Computed values

Nb2C (niobium subcarbide) in P-3m1 was studied in PBEsol+DMFT, where its maximum dynamically screened moment of a d shell in the paramagnetic state equals 0.048 μ_B, its largest instantaneous d-shell moment m_inst equals 1.683 μ_B and its m*/m_band equals 1.078.